Relaxed structures from a DFT study of SiMe2(NMe2)2 adsorbed on hydroxylated bixbyite In2O3(111), with 3.4 bridging OH per nm²

They can include metastable forms and reference structures, such as a clean host or a free molecule. Learned potentials proposed many of the starting structures, and made any amorphous part.

A slab (C6H30In48N2O78Si), relaxed in r2SCAN+rVV10 with the first 49 atoms held:
165
Lattice="14.3236 0 0 -7.1618 12.4046 0 0 0 32" pbc="T T F"
H 4.276 0.312 5.001
H 11.913 3.546 5
H 5.291 8.563 5
H 0.086 6.326 5.257
H -1.729 9.163 5.256
H 1.632 9.319 5.257
O 4.125 0.157 5.938
O 12.12 3.493 5.937
O 5.232 8.755 5.94
O -0.043 6.332 6.211
O 1.694 9.202 6.211
O -1.659 9.272 6.21
O 3.449 5.996 6.622
O -3.696 6.417 6.621
O 0.241 12.394 6.621
O 8.838 3.029 6.812
O 5.363 3.233 6.812
O 7.277 6.14 6.812
O 10.528 0.131 6.859
O 2.008 3.218 6.858
O 8.942 9.053 6.859
In -1.904 5.331 7.169
In 3.492 8.091 7.17
In -1.595 11.385 7.169
In 3.666 1.933 7.328
In 7.031 1.986 7.265
In 10.812 2.209 7.328
In 9.084 5.096 7.264
In 5.364 5.319 7.264
In 7 8.26 7.328
In -0.003 8.269 7.389
In 1.7 5.216 7.525
In -3.497 8.32 7.525
In 1.79 11.269 7.525
In 0.347 2.245 7.673
In -5.394 10.978 7.673
In 5.04 11.583 7.672
O 1.87 0.644 7.817
O 12.826 1.298 7.816
O 6.782 10.46 7.818
O -0.257 4.351 8.133
O 3.517 10.007 8.134
O -3.268 10.448 8.133
O 5.279 0.783 8.196
O 11.002 4.181 8.196
O 5.197 7.437 8.195
O -1.653 7.294 8.305
O 1.667 7.327 8.305
O -0.021 10.185 8.306
O 7.312 2.246 9.33
O 5.443 4.946 9.331
O 8.717 5.213 9.329
O 10.547 1.848 9.521
O 3.482 2.343 9.526
O 7.445 8.216 9.526
O 1.942 4.882 9.69
O -3.907 8.278 9.689
O 1.96 11.644 9.691
O 0.292 2.024 9.844
O -5.559 11.137 9.847
O 5.26 11.645 9.845
In 2.058 0.872 10.167
In 5.416 1.281 10.207
In 12.533 1.352 10.153
In 10.502 4.053 10.206
In 5.558 7.073 10.209
In 6.884 10.184 10.171
In 0.002 4.139 10.313
In -3.578 10.331 10.311
In 3.575 10.331 10.314
In 7.157 4.136 10.366
In 8.761 1.198 10.461
In 3.816 4.213 10.47
In 1.785 6.924 10.454
In 8.899 6.989 10.462
In -2.059 7.392 10.454
In 0.27 10.487 10.455
O -0.292 6.254 10.776
O 1.889 9.02 10.774
O -1.599 9.526 10.773
O -1.932 3.399 10.941
O -3.261 12.38 10.946
O 5.193 9.037 10.96
O 6.88 0.048 11.135
O 10.838 5.935 11.135
O 3.76 6.421 11.139
O 5.598 3.039 11.38
O 8.886 3.334 11.376
O 6.988 6.032 11.38
O 1.653 0.977 12.301
O 12.63 0.958 12.275
O 7.184 10.482 12.31
O 9.142 0.855 12.464
O 0.27 3.952 12.493
O 3.319 4.063 12.474
O 9.012 7.482 12.467
O -3.871 10.185 12.481
O 3.592 10.653 12.487
O 1.489 6.972 12.817
O -1.866 7.621 12.813
O 0.374 10.204 12.812
In -0.354 6.029 12.953
In 2.111 9.077 12.954
In -1.763 9.689 12.951
In -1.679 3.042 13.102
In 5.36 9.432 13.132
In -3.677 12.338 13.107
In 14.305 0.01 13.197
In 7.336 0.003 13.326
In 3.494 6.047 13.331
In 10.649 6.346 13.325
In 8.964 2.953 13.445
In 10.849 0.168 13.45
In 1.881 2.915 13.476
In 5.23 3.159 13.452
In 7.277 6.292 13.452
In 8.751 9.301 13.455
O -2.011 5.047 13.78
O 3.787 8.138 13.789
O -1.782 11.614 13.773
O 7.055 2.119 13.899
O 8.956 5.049 13.903
O 5.466 5.232 13.902
O 3.674 1.831 14.053
O 10.895 2.271 14.063
O 6.913 8.307 14.061
O 0.018 1.911 14.38
O -5.468 11.407 14.372
O 5.454 11.499 14.359
O 2.169 4.768 14.727
O -4.117 8.124 14.707
O 1.924 11.918 14.718
H -0.207 1.839 15.338
H -5.395 11.518 15.325
H 5.525 11.615 15.346
H 2.441 4.697 15.646
H -4.289 7.952 15.637
H 1.851 12.245 15.619
H 12.095 3.259 16.1
H -0.612 3.959 16.143
H 10.594 1.505 16.258
H 7.219 10.395 16.593
C -1.347 3.395 16.726
H 4.966 9.776 16.757
H -6.586 12.06 16.934
N -0.769 2.098 17.118
H 1.232 2.752 17.104
N 5.673 11.729 17.084
H 3.714 10.946 17.164
C 7.051 11.267 17.236
C 10.713 1.353 17.336
C 4.736 10.64 17.388
H -1.617 4.007 17.599
H 10.007 0.596 17.682
Si 12.455 0.902 17.78
C 0.507 2.314 17.8
H 10.439 2.292 17.824
H 0.925 1.379 18.172
H 7.293 10.978 18.269
H 4.792 10.317 18.437
H 0.406 3.001 18.652
C 12.662 0.806 19.637
H 13.661 0.483 19.936
H 11.947 0.101 20.07
H 12.481 1.78 20.1

A slab (C6H30In48N2O78Si), relaxed in r2SCAN+rVV10 with the first 49 atoms held:
165
Lattice="14.3236 0 0 -7.1618 12.4046 0 0 0 32" pbc="T T F"
H 4.276 0.312 5.001
H 11.913 3.546 5
H 5.291 8.563 5
H 0.086 6.326 5.257
H -1.729 9.163 5.256
H 1.632 9.319 5.257
O 4.125 0.157 5.938
O 12.12 3.493 5.937
O 5.232 8.755 5.94
O -0.043 6.332 6.211
O 1.694 9.202 6.211
O -1.659 9.272 6.21
O 3.449 5.996 6.622
O -3.696 6.417 6.621
O 0.241 12.394 6.621
O 8.838 3.029 6.812
O 5.363 3.233 6.812
O 7.277 6.14 6.812
O 10.528 0.131 6.859
O 2.008 3.218 6.858
O 8.942 9.053 6.859
In -1.904 5.331 7.169
In 3.492 8.091 7.17
In -1.595 11.385 7.169
In 3.666 1.933 7.328
In 7.031 1.986 7.265
In 10.812 2.209 7.328
In 9.084 5.096 7.264
In 5.364 5.319 7.264
In 7 8.26 7.328
In -0.003 8.269 7.389
In 1.7 5.216 7.525
In -3.497 8.32 7.525
In 1.79 11.269 7.525
In 0.347 2.245 7.673
In -5.394 10.978 7.673
In 5.04 11.583 7.672
O 1.87 0.644 7.817
O 12.826 1.298 7.816
O 6.782 10.46 7.818
O -0.257 4.351 8.133
O 3.517 10.007 8.134
O -3.268 10.448 8.133
O 5.279 0.783 8.196
O 11.002 4.181 8.196
O 5.197 7.437 8.195
O -1.653 7.294 8.305
O 1.667 7.327 8.305
O -0.021 10.185 8.306
O 7.311 2.256 9.323
O 5.439 4.944 9.326
O 8.714 5.213 9.322
O 10.551 1.844 9.522
O 3.476 2.339 9.527
O 7.443 8.217 9.518
O 1.937 4.881 9.691
O -3.902 8.289 9.693
O 1.953 11.644 9.69
O 0.291 2.018 9.848
O 5.262 11.648 9.846
O -5.546 11.126 9.857
In 2.054 0.863 10.163
In 5.411 1.286 10.202
In 12.535 1.346 10.163
In 10.503 4.053 10.202
In 5.553 7.072 10.203
In 6.887 10.184 10.161
In -0.003 4.137 10.309
In 3.569 10.34 10.306
In 8.757 1.202 10.449
In 7.155 4.137 10.36
In 8.901 6.991 10.44
In -3.554 10.322 10.351
In 3.812 4.215 10.461
In 1.779 6.925 10.451
In -2.057 7.415 10.47
In 0.25 10.492 10.468
O -0.301 6.252 10.769
O 1.89 9.023 10.762
O -1.598 9.527 10.845
O -1.934 3.386 10.945
O 5.187 9.037 10.941
O -3.266 12.379 10.947
O 6.879 0.07 11.121
O 10.841 5.934 11.123
O 3.756 6.421 11.134
O 5.593 3.044 11.373
O 8.887 3.344 11.369
O 6.981 6.03 11.366
O 12.648 0.945 12.309
O 1.655 0.98 12.311
O 7.174 10.484 12.3
O 9.143 0.866 12.449
O 9.007 7.496 12.431
O 0.266 3.946 12.488
O 3.323 4.066 12.466
O 3.61 10.669 12.482
O -3.839 10.187 12.564
O 1.477 6.978 12.798
O -1.896 7.611 12.825
O 0.398 10.246 12.779
In -0.363 6.024 12.937
In 2.115 9.092 12.927
In -1.694 3.054 13.107
In 5.353 9.414 13.101
In -1.693 9.668 13.133
In -3.667 12.34 13.095
In 14.319 0 13.205
In 7.343 0.033 13.31
In 3.488 6.054 13.322
In 10.629 6.344 13.303
In 8.973 2.967 13.436
In 5.23 3.17 13.442
In 7.265 6.291 13.43
In 8.735 9.301 13.442
In 10.841 0.186 13.452
In 1.891 2.928 13.465
O -2.02 5.048 13.771
O 3.774 8.143 13.774
O -1.763 11.677 13.774
O 7.062 2.15 13.882
O 8.945 5.062 13.895
O 5.457 5.239 13.895
O 10.892 2.276 14.044
O 6.896 8.297 14.034
O 3.678 1.832 14.06
O 0.026 1.947 14.401
O -5.553 11.407 14.392
O 5.457 11.462 14.396
O 2.168 4.786 14.706
O 1.952 11.94 14.688
O -4.308 8.031 14.791
H 0.842 8.213 14.983
H -1.252 7.082 15.244
H 5.524 11.34 15.349
H -5.458 11.495 15.347
H -0.11 1.952 15.354
H 1.001 9.967 15.367
H 9.49 7.65 15.503
H 2.407 4.724 15.636
H 1.86 12.158 15.619
C 0.547 9.021 15.667
N -0.921 9.128 15.682
H 5.375 0.66 15.903
H -3.311 11.607 15.87
C -1.457 7.8 16.041
H -2.539 7.844 16.147
H -3.765 9.908 16.122
H 6.932 1.348 16.31
C -3.251 10.767 16.562
C 6.145 0.678 16.672
H 0.947 8.729 16.65
Si -1.475 10.344 16.889
N -0.471 11.749 16.902
H -1.001 7.417 16.962
H 8.552 0.129 17.485
H -3.748 11.044 17.495
H 5.725 1.116 17.591
C 0.652 11.794 17.822
H 1.154 10.828 17.891
C -1.353 9.526 18.575
H -2.123 8.763 18.706
H -0.389 9.053 18.773
H 0.358 12.099 18.839
H -1.506 10.284 19.349

A slab (C6H30In48N2O78Si), relaxed in r2SCAN+rVV10 with the first 49 atoms held:
165
Lattice="14.3236 0 0 -7.1618 12.4046 0 0 0 32" pbc="T T F"
H 4.276 0.312 5.001
H 11.913 3.546 5
H 5.291 8.563 5
H 0.086 6.326 5.257
H -1.729 9.163 5.256
H 1.632 9.319 5.257
O 4.125 0.157 5.938
O 12.12 3.493 5.937
O 5.232 8.755 5.94
O -0.043 6.332 6.211
O 1.694 9.202 6.211
O -1.659 9.272 6.21
O 3.449 5.996 6.622
O -3.696 6.417 6.621
O 0.241 12.394 6.621
O 8.838 3.029 6.812
O 5.363 3.233 6.812
O 7.277 6.14 6.812
O 10.528 0.131 6.859
O 2.008 3.218 6.858
O 8.942 9.053 6.859
In -1.904 5.331 7.169
In 3.492 8.091 7.17
In -1.595 11.385 7.169
In 3.666 1.933 7.328
In 7.031 1.986 7.265
In 10.812 2.209 7.328
In 9.084 5.096 7.264
In 5.364 5.319 7.264
In 7 8.26 7.328
In -0.003 8.269 7.389
In 1.7 5.216 7.525
In -3.497 8.32 7.525
In 1.79 11.269 7.525
In 0.347 2.245 7.673
In -5.394 10.978 7.673
In 5.04 11.583 7.672
O 1.87 0.644 7.817
O 12.826 1.298 7.816
O 6.782 10.46 7.818
O -0.257 4.351 8.133
O 3.517 10.007 8.134
O -3.268 10.448 8.133
O 5.279 0.783 8.196
O 11.002 4.181 8.196
O 5.197 7.437 8.195
O -1.653 7.294 8.305
O 1.667 7.327 8.305
O -0.021 10.185 8.306
O 7.312 2.247 9.329
O 5.447 4.945 9.329
O 8.718 5.214 9.328
O 10.55 1.845 9.524
O 3.48 2.341 9.529
O 7.449 8.216 9.524
O 1.942 4.882 9.69
O -3.908 8.28 9.692
O 1.956 11.646 9.687
O 0.293 2.023 9.847
O -5.559 11.139 9.848
O 5.261 11.646 9.845
In 2.054 0.872 10.176
In 5.416 1.279 10.209
In 12.537 1.347 10.163
In 10.501 4.053 10.205
In 5.562 7.072 10.207
In 6.887 10.185 10.169
In 0.001 4.14 10.312
In -3.582 10.333 10.315
In 3.572 10.327 10.303
In 7.16 4.136 10.367
In 8.759 1.198 10.46
In 3.818 4.215 10.463
In 1.784 6.925 10.454
In 8.901 6.989 10.464
In -2.06 7.394 10.455
In 0.265 10.489 10.455
O -0.295 6.253 10.776
O 1.882 9.02 10.767
O -1.608 9.531 10.775
O -1.934 3.393 10.942
O 5.198 9.036 10.949
O -3.264 12.383 10.952
O 6.878 0.048 11.139
O 10.839 5.934 11.136
O 3.762 6.424 11.133
O 5.604 3.038 11.38
O 8.887 3.337 11.377
O 6.991 6.033 11.379
O 1.646 0.971 12.321
O 12.65 0.953 12.298
O 7.189 10.483 12.311
O 9.136 0.864 12.462
O 0.269 3.951 12.488
O 3.33 4.069 12.465
O 9.015 7.486 12.469
O -3.881 10.199 12.497
O 3.587 10.649 12.454
O 1.49 6.979 12.812
O -1.867 7.623 12.812
O 0.365 10.201 12.803
In 2.109 9.089 12.948
In -0.35 6.032 12.954
In -1.768 9.691 12.955
In -1.691 3.053 13.101
In 5.359 9.436 13.113
In -3.673 12.342 13.116
In 7.144 12.4 13.229
In 3.5 6.052 13.324
In 10.649 6.346 13.328
In 0.184 12.401 13.338
In 10.842 0.156 13.44
In 8.969 2.949 13.445
In 1.894 2.928 13.461
In 5.24 3.161 13.452
In 7.28 6.291 13.452
In 8.745 9.3 13.467
O -2.008 5.052 13.777
O 3.787 8.143 13.78
O -1.78 11.614 13.783
O 7.06 2.116 13.914
O 8.957 5.048 13.903
O 5.47 5.233 13.901
O 3.68 1.837 14.047
O 10.9 2.263 14.058
O 6.904 8.304 14.059
O 0.033 1.947 14.395
O -5.505 11.403 14.413
O 5.435 11.456 14.359
O 2.181 4.779 14.706
O -4.12 8.123 14.71
O 1.957 11.852 14.666
H -0.132 1.955 15.345
H 5.279 11.35 15.34
H -5.449 11.51 15.368
H 2.408 4.717 15.638
H -4.274 7.958 15.644
H 2.052 12.082 15.607
H 12.187 1.653 16.128
H 4.29 9.127 16.064
H 2.935 10.216 16.345
H 10.012 2.154 16.417
H 8.339 1.615 16.543
H 6.508 9.772 16.657
C 3.865 9.844 16.773
N 4.799 10.954 16.987
C 9.296 1.662 17.076
H 13.507 1.159 17.23
C 12.447 1.422 17.166
N 9.744 0.306 17.407
C 6.101 10.443 17.423
H 6.806 11.265 17.57
H 0.648 11.896 17.572
H 3.647 9.301 17.705
Si 11.41 0.012 17.8
H 12.298 2.33 17.755
H 9.147 2.281 17.973
C 1.563 11.993 18.167
H 6.034 9.88 18.364
H 1.901 10.987 18.42
H 8.464 0.106 19.101
C 4.471 12.216 19.647
H 5.525 12.116 19.916
H 3.952 11.333 20.029
H 11.239 0.68 20.181

A slab (C6H30In48N2O78Si), relaxed in r2SCAN+rVV10 with the first 49 atoms held:
165
Lattice="14.3236 0 0 -7.1618 12.4046 0 0 0 32" pbc="T T F"
H 4.276 0.312 5.001
H 11.913 3.546 5
H 5.291 8.563 5
H 0.086 6.326 5.257
H -1.729 9.163 5.256
H 1.632 9.319 5.257
O 4.125 0.157 5.938
O 12.12 3.493 5.937
O 5.232 8.755 5.94
O -0.043 6.332 6.211
O 1.694 9.202 6.211
O -1.659 9.272 6.21
O 3.449 5.996 6.622
O -3.696 6.417 6.621
O 0.241 12.394 6.621
O 8.838 3.029 6.812
O 5.363 3.233 6.812
O 7.277 6.14 6.812
O 10.528 0.131 6.859
O 2.008 3.218 6.858
O 8.942 9.053 6.859
In -1.904 5.331 7.169
In 3.492 8.091 7.17
In -1.595 11.385 7.169
In 3.666 1.933 7.328
In 7.031 1.986 7.265
In 10.812 2.209 7.328
In 9.084 5.096 7.264
In 5.364 5.319 7.264
In 7 8.26 7.328
In -0.003 8.269 7.389
In 1.7 5.216 7.525
In -3.497 8.32 7.525
In 1.79 11.269 7.525
In 0.347 2.245 7.673
In -5.394 10.978 7.673
In 5.04 11.583 7.672
O 1.87 0.644 7.817
O 12.826 1.298 7.816
O 6.782 10.46 7.818
O -0.257 4.351 8.133
O 3.517 10.007 8.134
O -3.268 10.448 8.133
O 5.279 0.783 8.196
O 11.002 4.181 8.196
O 5.197 7.437 8.195
O -1.653 7.294 8.305
O 1.667 7.327 8.305
O -0.021 10.185 8.306
O 7.308 2.262 9.321
O 5.437 4.944 9.327
O 8.714 5.216 9.322
O 10.553 1.846 9.518
O 3.476 2.339 9.528
O 7.441 8.218 9.518
O 1.937 4.879 9.69
O -3.9 8.292 9.695
O 1.954 11.643 9.688
O 0.291 2.018 9.848
O 5.261 11.649 9.847
O -5.544 11.125 9.858
In 2.054 0.862 10.166
In 5.407 1.289 10.201
In 12.535 1.347 10.163
In 10.504 4.057 10.203
In 5.551 7.074 10.204
In 6.887 10.185 10.161
In -0.004 4.137 10.309
In 3.568 10.34 10.307
In 8.757 1.205 10.435
In 7.154 4.141 10.361
In 1.778 6.922 10.449
In 8.902 6.994 10.439
In -3.551 10.324 10.356
In 3.812 4.215 10.463
In -2.056 7.419 10.473
In 0.251 10.49 10.466
O -0.302 6.252 10.77
O 1.888 9.02 10.76
O -1.936 3.385 10.945
O 5.185 9.04 10.943
O -1.594 9.529 10.853
O -3.266 12.38 10.951
O 6.88 0.07 11.107
O 10.841 5.937 11.123
O 3.755 6.422 11.134
O 5.597 3.042 11.379
O 8.885 3.348 11.367
O 6.98 6.034 11.366
O 12.645 0.944 12.308
O 1.653 0.98 12.311
O 7.173 10.484 12.299
O 9.147 0.873 12.432
O 9.007 7.5 12.429
O 0.263 3.946 12.487
O 3.322 4.066 12.466
O 3.601 10.666 12.488
O -3.833 10.189 12.574
O 1.475 6.974 12.8
O -1.896 7.612 12.825
O 0.412 10.256 12.788
In -0.367 6.024 12.939
In 2.115 9.078 12.923
In -1.697 3.054 13.108
In 5.352 9.415 13.104
In -3.663 12.342 13.103
In 14.317 0.001 13.206
In -1.685 9.67 13.152
In 7.348 0.045 13.28
In 3.489 6.049 13.324
In 10.629 6.346 13.303
In 10.838 0.186 13.445
In 8.969 2.973 13.434
In 7.263 6.293 13.43
In 8.734 9.303 13.442
In 1.888 2.928 13.463
In 5.231 3.163 13.45
O -2.024 5.048 13.771
O 3.777 8.137 13.772
O -1.75 11.688 13.769
O 7.065 2.142 13.899
O 8.942 5.065 13.892
O 5.458 5.234 13.895
O 10.886 2.277 14.043
O 6.896 8.298 14.034
O 3.672 1.836 14.056
O 0.02 1.948 14.399
O -5.559 11.408 14.391
O 5.455 11.459 14.392
O 2.167 4.785 14.706
O 1.96 12.003 14.737
O -4.319 8.02 14.794
H 0.852 8.253 15.031
H -1.185 7.088 15.258
H 5.515 11.338 15.345
H -5.459 11.495 15.345
H -0.115 1.953 15.353
H 0.977 10.02 15.352
H 9.059 0.122 15.542
H 9.471 7.635 15.499
H 2.406 4.722 15.635
C 0.526 9.081 15.677
N -0.948 9.158 15.658
H -3.311 11.62 15.918
H 6.495 0.056 16.013
C -1.451 7.818 16.027
H -3.816 9.917 16.03
H -2.537 7.825 16.09
C -3.312 10.732 16.555
H 0.904 8.837 16.681
Si -1.532 10.338 16.905
C -0.484 11.872 16.913
H -1.018 7.481 16.976
H 0.584 11.676 16.999
H -3.849 10.963 17.477
H 6.376 0.076 17.77
H -3.351 8.787 18.405
N -1.432 9.637 18.48
H 0.515 10.316 18.878
C -2.456 8.774 19.029
H -2.12 7.73 19.105
H 0.231 8.627 19.331
C -0.226 9.627 19.281
H -2.742 9.101 20.037
H -0.443 9.936 20.313
